Computed values

MoO2Cl2 adsorbed on a full inhibitor layer of 2,2,6,6-tetramethyl-3,5-heptanedione (enol) (bound by Hthd + OH* → C11H19O2* + H2O; 1.4 per nm²), less one molecule per cell, on a-SiO2 with an OH site density of 4.1 sites/nm² (1.45 nm² supercell, gas pressure 10 Pa) was studied in transition-state theory on rev-vdW-DF2//r²SCAN+rVV10 (remark: not checked against measurements; one patch of a glass that a learned potential made; the slab has a lower form; with estimated vibrations), where its log₁₀ of the equilibrium fractional surface coverage of the undissociated molecule at 400 °C, reactions excluded equals -7.9.
Within transition-state theory on rev-vdW-DF2//r²SCAN+rVV10, tetrakis(ethylmethylamido)hafnium adsorbed on a full inhibitor layer of (dimethylamino)trimethylsilane (bound by SiMe3(NMe2) → SiC5H14N* + ½ H2; 1.9 per nm²), less one molecule per cell, on clean Ru(0001) surface (1.57 nm² supercell, gas pressure 10 Pa) (remark: not checked against measurements; the inhibitors move aside, over an unknown barrier; with estimated vibrations) is found to have a log₁₀ of the equilibrium fractional surface coverage of the undissociated molecule at 250 °C, reactions excluded of 0.0.
Within transition-state theory on rev-vdW-DF2//r²SCAN+rVV10, MoCl5 adsorbed on a full inhibitor layer of octylphosphonic acid (bound by OctPO3H2 + NH2* → PC8H18O3* + NH3; 4.3 per nm²), less one molecule per cell, on non-crystalline Si3N4 with 4.3 surface NH2 and 4.3 surface NH per square nanometer (1.16 nm² supercell, gas pressure 10 Pa) (remark: not checked against measurements; one patch of a glass that a learned potential made; the reference layer relaxed to a lower form; the slab has a lower form; with estimated vibrations) is found to have a log₁₀ of the equilibrium fractional surface coverage of the undissociated molecule at 400 °C, reactions excluded of -10.1.
Bis(cyclopentadienyl)ruthenium adsorbed on bare W(110) (1.13 nm² cell, gas at 10 Pa) was studied in transition-state theory on rev-vdW-DF2//r²SCAN+rVV10 (remark: this method missed its lab check on desorption; crowded by its periodic images; the adsorbed molecule has a nearly broken bond), where its log₁₀ of the equilibrium fractional surface coverage of the undissociated molecule at 250 °C, reactions excluded equals 0.0.
Within transition-state theory on HSE06-D3(BJ)//r²SCAN+rVV10, H2 adsorbed on a full inhibitor layer of 3-hexyne (bound by hexyne + H* → C6H11*; 2.7 per nm²) on a-TiO2 with an OH site density of 4.1 sites/nm² (1.46 nm² supercell, gas pressure 10 Pa) (remark: r2SCAN+rVV10 missed its lab check on layers' densities and losses; one patch of a glass that a learned potential made) is found to have a log₁₀ of the equilibrium fractional surface coverage of the undissociated molecule at 250 °C, reactions excluded of -7.6.
Tricarbonyl(2,3-dimethylbutadiene)ruthenium adsorbed on a full inhibitor layer of aniline (bound by aniline → C6H6N* + ½ H2; 5.4 per nm²) on clean Cu(111) surface (1.48 nm² supercell, gas pressure 10 Pa) was studied in transition-state theory on rev-vdW-DF2//r²SCAN+rVV10 (remark: not checked against measurements; with estimated vibrations), where its log₁₀ of the equilibrium fractional surface coverage of the undissociated molecule at 250 °C, reactions excluded equals -11.3.
Within transition-state theory on r²SCAN+rVV10, MoOCl4 adsorbed on a full inhibitor layer of (dimethylamino)trimethylsilane (bound by SiMe3(NMe2) + H* → SiC3H9* + C2H7N; 2.7 per nm²) on a-Al2O3 with an OH site density of 7.2 sites/nm² (1.11 nm² supercell, gas pressure 10 Pa) (remark: not checked against measurements; one patch of a glass that a learned potential made; the slab has a lower form; with estimated vibrations) is found to have a log₁₀ of the equilibrium fractional surface coverage of the undissociated molecule at 400 °C, reactions excluded of -8.2.
Within transition-state theory on HSE06-D3(BJ)//r²SCAN+rVV10, H2 adsorbed on a full inhibitor layer of acetic acid (bound by AcOH + OH* → C2H3O2* + H2O; 6.7 per nm²) on a-HfO2 with an OH site density of 6.7 sites/nm² (1.19 nm² supercell, gas pressure 10 Pa) (remark: r2SCAN+rVV10 missed its lab check on layers' densities and losses; one patch of a glass that a learned potential made) is found to have a log₁₀ of the equilibrium fractional surface coverage of the undissociated molecule at 250 °C, reactions excluded of -7.2.